Calculated properties

a-In-Ga-O (cation ratio In:Ga = 2:1), O atom (neighbours Ga at 1.90 Å (which has 5 O), Ga at 1.99 Å (4 O), In at 2.13 Å (6 O), In at 2.43 Å (6 O); 2.79 Å from the defect) at an O vacancy (charge +2; the missing O was bonded to 1 In and 2 Ga; nearest metals Ga at 2.3 Å, Ga at 2.4 Å, In at 2.4 Å, Ga at 3.1 Å and Ga at 3.1 Å) by DFT (r2SCAN) (remark: such values missed their lab check; a learned potential made the glass; the structure isn't a minimum in HSE06; includes a lasting rearrangement of the glass) → ¹⁷O C_Q -3.20 MHz, asymmetry ηQ of the quadrupole coupling tensor 0.42
TiO2:Zr (rutile, 1 Zr_Ti in 8 f.u.), (101) film clamped to the lattice of IrO2, space group P-1 by DFT-LDA (remark: not checked against measurements; for one orientation of the dopants; its symmetry isn't settled) → strain energy referenced to the fully relaxed, stress-free cell 23.4 meV per formula unit, avg. in-plane stress (tensile +, compressive −) -6.3 GPa, εin-plane imposed through the basal lattice constant (tensile strain positive) -3.26 %, imposed in-plane lattice strain via the c-axis length (+ = tensile) 6.06 %
Ru_5 cluster adsorbed on Ru(0001), lowest form found, unreacted with the surface by r2SCAN+rVV10 (remark: this method missed its lab check) → binding energy per atom relative to isolated adatoms (positive = bound) 0.49 eV, E_form per atom (vs. bulk metal) 0.92 eV, mean adsorption energy per atom relative to free atoms (positive = exothermic) 5.75 eV, fragmentation energy into adsorbed clusters of 3 and 2 atoms 1.21 eV
(0001) face of α-quartz (SiO2), originally adsorbate-free and capped by Si-O-Si bridges, with 3.5 × 10¹⁴ O atoms/cm² each replaced by 2 Cl, 1.44 nm² cell by HSE06//r2SCAN+rVV10 (remark: a rebuilt layer, which a real surface needn't reach) → valence band maximum of the slab's upper half relative to vacuum -9.30 eV, conduction band edge of the slab's upper half on the absolute (vacuum) scale -1.57 eV
vapor-phase conversion of TiBr4 and BH3 into TiHBr3 and BH2Br by exchange of ligands by collision-limit rate theory on PW6B95-D3(BJ)//ωB97X-D3(BJ) (remark: not checked against measurements; no saddle was found, and the real rate may be far lower) → upper limit to log₁₀ k at 100 °C (high-pressure limit, k in cm³ molecule⁻¹ s⁻¹) -19.9, upper limit to log₁₀ k at 200 °C (high-pressure limit, k in cm³ molecule⁻¹ s⁻¹) -17.2, upper limit to log₁₀ k at 300 °C (high-pressure limit, k in cm³ molecule⁻¹ s⁻¹) -15.4, upper limit to log₁₀ k at 400 °C (high-pressure limit, k in cm³ molecule⁻¹ s⁻¹) -14.2
amorphous In-Ga-Zn oxide (In:Ga:Zn = 2:1:2), O atom (neighbours In at 2.03 Å (which has 4 O), In at 2.12 Å (5 O), In at 2.25 Å (5 O), In at 2.30 Å (6 O); 1.85 Å from the defect) at an O vacancy (charge +2; the missing O was bonded to 2 In and 1 Zn; nearest metals In at 2.3 Å, In at 2.4 Å, Zn at 2.8 Å, In at 2.8 Å and In at 3.1 Å) by DFT (r2SCAN) (remark: not checked against measurements; a learned potential made the glass; without the cell's charged background, about 0.2 eV higher per unit of positive charge; with the core hole its sign may differ) → O 1s binding energy shift without final-state effects, relative to the O average in the defect-free film 0.85 eV, initial-state O 1s core-level shift (CLS) from the same atom's binding energy in the pristine structure 0.70 eV
gas-phase dissociative electron attachment e⁻ + SiMe2(SiH3) → SiMe(SiH3)⁻ + CH3 by ωB97M-V//ωB97X-D3(BJ) (remark: not checked against measurements) → thermochemical reaction threshold ΔE(0 K) 1.55 eV
breakdown of CNC(CH2)NC already adsorbed on cobalt (0001) into CH2CNC* and CN* by RPBE//rev-vdW-DF2 → activation energy from the adsorbed reactant 1.76 eV
reaction Ir(C2H4)2(acac)(g) + 16 H2O(g) → Ir(s) + 9 CO2(g) + 47/2 H2(g), acac: acetylacetonate by ωB97M(2) with measured sublimation enthalpies (remark: the same calculation in ωB97M-V missed its lab check) → enthalpy of reaction at 298 K 6.40 eV
amorphous TiO2 with 4.1 OH per nm², reaction MoCl5 → MoCl4* + Cl* at a full inhibitor layer of butylphosphonic acid (bound by BuPO3H2 + OH* → PC4H10O3* + H2O; 3.4 per nm²), 1.46 nm² cell by rev-vdW-DF2//r2SCAN+rVV10 (remark: not checked against measurements; a higher saddle may lie on the way; an unconfirmed saddle; one patch of a glass that a learned potential made) → transition-state energy relative to the separated reactants 0.80 eV, energy barrier with respect to the adsorbed state 1.48 eV, shift of the transition-state energy by the inhibitor, inhibited less uninhibited surface, each at its best site 1.90 eV
tetragonal (P42/nmc) HfO2 with Ca on 3.12% of the cation sites and compensating vacancies on 1.56% of the O sites, clamped to the polar phase's (111) plane at -1% biaxial strain, in its own lowest orientation, one quasi-random Hf31CaO63 cell by DFT-LDA (remark: not checked against measurements; the tetragonal cell is distorted, and is tetragonal only on average) → shortest axis of the pseudocubic unit cell 5.018 angstrom, median of the three pseudocubic lattice parameters 5.020 angstrom, length of the longest pseudocubic cell edge 5.104 angstrom
gas-phase reaction TaEt5 + HF → TaEt4F + C2H6 by transition-state theory on ωB97M(2)//PBE0-D3(BJ) (remark: not checked against measurements; the reactants first form a complex; the barrier from the reactants' complex may be much higher) → base-10 logarithm of the per-molecule reaction rate in s⁻¹ at 200 °C and p(co-reactant) = 100 Pa 2.7, base-10 logarithm of the per-molecule reaction rate in s⁻¹ at 300 °C and p(co-reactant) = 100 Pa 2.6, base-10 logarithm of the per-molecule reaction rate in s⁻¹ at 400 °C and p(co-reactant) = 100 Pa 2.5
glassy InGaZnO4, O atom (neighbours Ga at 1.86 Å (which has 4 O), Ga at 1.88 Å (4 O), In at 2.20 Å (5 O); 2.41 Å from the defect) at an O vacancy (charge +2; the missing O was bonded to 2 Ga and 1 Zn; nearest metals Ga at 1.6 Å, Zn at 1.9 Å, Zn at 2.5 Å, Ga at 2.8 Å and Zn at 3.1 Å) by DFT (r2SCAN) (remark: not checked against measurements; a learned potential made the glass; includes a lasting rearrangement of the glass; without the cell's charged background, about 0.2 eV higher per unit of positive charge; with the core hole its sign may differ) → O 1s binding energy shift without final-state effects, relative to the O average in the defect-free film 0.41 eV, initial-state O 1s core-level shift (CLS) from the same atom's binding energy in the pristine structure 1.45 eV
Si-terminated TaSi2(10-12) with an adlayer of CH3C, 1.53 nm² cell by r2SCAN+rVV10//rev-vdW-DF2 (remark: not checked against measurements; the surface itself rearranges) → mean formation energy per adsorbate at 7.9 per nm², against CH4(g) and H2(g) 2.10 eV, mean formation energy per adsorbate at 8.5 per nm², against CH4(g) and H2(g) 2.21 eV, mean formation energy per adsorbate at 9.8 per nm², against CH4(g) and H2(g) 2.42 eV, mean formation energy per adsorbate at 10.5 per nm², against CH4(g) and H2(g) 2.55 eV
Si (space group Fd-3m), cleavage on the (210) plane, cut between atomic planes 0.61 Å apart by DFT (r2SCAN) (remark: on a k-mesh that may miss the band edges) → calculated band gap at large rigid separation 0.00 eV
amorphous HfO2 with a surface OH density of 6.7 nm⁻², surface O atom (bonded to 2 H and Hf; accepting an H bond from O, donating 2 H bonds to O; 1.5 Å below the adsorbate-free surface's top heavy atom) beside reacted hexafluoroacetylacetone (enol) (split into C5HF6O2 (on Hf) and H (on O)), coverage 0.84 per nm² by PBEsol ΔSCF on r2SCAN+rVV10 geometries (remark: its lab check passed, but had no case like this; one small patch, and a learned potential made the glass; other products may be lower) → O 1s binding energy (referenced to the vacuum level of the adsorbate-free surface, calibrated to one measured line) 537.55 eV, ΔEB(O 1s) relative to the substrate line 3.04 eV